Simulation summary

Compound & Case & Method & Remark & Shortest chlorine–cobalt distance, from the molecule to the surface [Å] & Shortest molybdenum–cobalt distance, from the molecule to the surface [Å] & Elevation of the precursor's Mo above the highest non-hydrogen atom of the undisturbed layer [Å] & Adsorbate net charge from Bader analysis [e] \\
\hline
Co(0001) (clean surface) & MoCl5 adsorbed on a full inhibitor layer of ethanol (bound by EtOH → C2H5O* + ½ H2; 5.4 per nm²), less one molecule per cell,, 1.47 nm² cell & r2SCAN+rVV10 & the reference layer relaxed to a lower form & 2.34 & 2.42 & -1.6 & -1.69 \\